Calculated properties

NbCl5 adsorbate on a fluorinated m-HfO2(-111) slab, 18.3 F atoms/nm², associative (non-dissociative) adsorption at 0.76 nm⁻² by r2SCAN+rVV10 (remark: partly dissociated, with a bond stretched by over 18%; the surface is metastable, as it has a lower form; a bond of the surface opens) -> deformation energy of the substrate 2.18 eV, adsorbate contribution to the deformation energy 1.48 eV, ΔE_int of the deformed adsorbate and slab -4.82 eV, adsorption energy contribution from nonlocal vdW correlation -0.40 eV, change in zero-point energy upon adsorption 0.03 eV, top harmonic vibrational wavenumber of the adsorbate 440 cm^-1
C6H6 adsorbed on Ru(0001), surface cell area 1.02 nm² by r2SCAN+rVV10//rev-vdW-DF2 (remark: not checked against measurements; a forced packing, past saturation) -> coverage-averaged adsorption energy at 3.9/nm², per adsorbate, negative when stable -0.77 eV
alpha-cristobalite SiO2(101) with 4.9 surface NH2 sites/nm², reaction BuSH → SBu* + H* (by S-H scission, opening one of the surface's Si-O bonds; BuSH = butanethiol), 1.63 nm² supercell by rev-vdW-DF2//r2SCAN+rVV10 (remark: not checked against measurements; the slab has a lower form; the surface is metastable, as it has a lower form) -> reaction energy before product desorption, relative to the separated reactants 1.26 eV
diamond cubic elemental silicon (space group Fd-3m), Mn interstitial defect (Mn_{i}), charge +1, spin 2, about C3v symmetry, nucleus: Si with 4 Si at 2.36 to 2.41 Å and 1 Mn at 2.73 Å, 2.73 Å from the atom with the most spin, mean of 3 alike by DD-PBE0 on HSE06 geometries (remark: the isotropic part lacks core polarization) -> isotropic hyperfine interaction with the ²⁹Si nucleus -3.11 MHz, silicon-29 dipolar hyperfine coupling constant (A∥ − A_iso)/2 -1.81 MHz
sellaite (magnesium difluoride), substitutional In impurity at the Mg site (In_{Mg}) by HSE06 (remark: a charge may not be stable; this method missed its lab check on levels) -> zero-phonon transition energy for hole capture by the q = 0 defect 6.80 eV, relaxation energy for hole capture in charge state 0 2.14 eV, mean phonon energy of the q → q + 1 hole-capture transition with q = 0 57 meV, lower limit on the Huang–Rhys factor for hole capture by a center of charge 0 37.4, classical barrier height E_b for nonradiative h⁺ capture at q = 0 2.53 eV, peak emission energy E_em for hole capture at charge 0 (if radiative) 4.66 eV
hydrogen interstitial near the heterointerface of an amorphous Al2O3 film on amorphous InGaZn4O7, d = 1.2 Å from interface 1 into a-InGaZn4O7, bonding: 1 O (q = +1), 1 In (q = -1) by HSE06 (remark: one site in one model; shallow levels aren't counted; its depth differs with its charge) -> Fermi-level-independent charge state in the band gap of amorphous InGaZn4O7 1 e
gas-phase reaction InMe(NMe2)2 → In(NMe2)2 + Me by a collision-limit estimate on ωB97M(2)//PBE0-D3(BJ) (remark: not checked against measurements) -> log10 of the upper-bound first-order rate constant (s⁻¹) in the high-pressure limit at 200 °C -12.0, log10 of the upper-bound first-order rate constant (s⁻¹) in the high-pressure limit at 300 °C -6.8, log10 of the upper-bound first-order rate constant (s⁻¹) in the high-pressure limit at 400 °C -3.1
a free-standing (110) film of 8 cation layers cut from monoclinic (P21/c) ZrO2, 1×2 cell, bare by r2SCAN+rVV10 (remark: not checked against measurements) -> tensile surface stress along the 5.29 Å in-plane lattice vector (compression negative) -2.70 N/m, transverse surface stress (90° to the 5.29 Å cell axis, tensile > 0) 1.63 N/m, magnitude of the surface stress f_xy (x along the 5.29 Å cell edge) 0.21 N/m
pair of neutral Ga and Hf atoms in vacuum, most stable electronic state found by scalar-relativistic r2SCAN -> ε_HOMO(R = 0.35 Å) -5.99 eV, ε_HOMO(R = 0.4 Å) -6.06 eV, ε_HOMO(R = 0.45 Å) -5.62 eV, ε_HOMO(R = 0.5 Å) -4.92 eV, ε_HOMO(R = 0.6 Å) -4.18 eV, ε_HOMO(R = 0.7 Å) -4.10 eV
reduced-density amorphous InGaZnO4 (ρ = 4.75 g cm⁻³), O atom (bonded to 1 Ga and 2 Zn; 3.83 Å from the defect) at interstitial H (charge -1; as H on metal; nearest metals Ga at 1.6 Å, Ga at 3.3 Å, Zn at 3.5 Å, Zn at 3.5 Å and Ga at 3.6 Å) by HSE06 on r2SCAN geometries (remark: such values missed their lab check; a learned potential made the glass; usually not the lowest form at this charge; includes a lasting rearrangement of the glass) -> ¹⁷O quadrupole coupling constant (C_Q) 4.64 MHz
gas-phase reaction ZrCl(NH2)3 → Zr(NH2)3 + Cl by a collision-limit estimate on ωB97M(2)//PBE0-D3(BJ) (remark: not checked against measurements) -> log10 of the upper-bound first-order rate constant (s⁻¹) in the high-pressure limit at 200 °C -39.4, log10 of the upper-bound first-order rate constant (s⁻¹) in the high-pressure limit at 300 °C -29.6, log10 of the upper-bound first-order rate constant (s⁻¹) in the high-pressure limit at 400 °C -22.8
pristine AlN(10-10), C atom (in CH3; bonded to 3 H, and to Al of the surface; one of 2 alike) of reacted GaMe3 (split into CH3Ga (on Al and N) and 2 × CH3 (on Al)), θ = 1.08 nm⁻² by PBEsol ΔSCF on r2SCAN+rVV10 geometries (remark: its lab check passed, but had no case like this; other products may be lower) -> C 1s binding energy (referenced to the vacuum level of the adsorbate-free surface, calibrated to one measured line) 287.92 eV